Simulation summary

r²SCAN+rVV10 gives C12H14N4O6Zn (P-1, #2) an enthalpy of formation of -0.4 eV/atom.
DFT (r2SCAN) predicts that Ga2NiV (P4/mmm, #123) has an enthalpy of formation of -0.3 eV/atom.
r²SCAN+rVV10 gives Bi8Ni3La4 (P-4m2, #115) an enthalpy of formation of -0.7 eV/atom.
r²SCAN+rVV10 predicts that Sr4Bi2O (I4/mmm) has an enthalpy of formation of -1.7 eV/atom.
r²SCAN+U predicts that HfFeBa2O6 (Fm-3m, #225) has an enthalpy of formation of -2.9 eV/atom.
DFT (r2SCAN) predicts that Pt4PdNi (P4/mmm, #123) has an enthalpy of formation of -0.1 eV/atom.
r²SCAN+U predicts that K3NpO2F5 (I41/a) has an enthalpy of formation of -3.2 eV/atom.
DFT (r2SCAN) gives W2UAg2O10 (Pnma, #62) an enthalpy of formation of -2.2 eV/atom.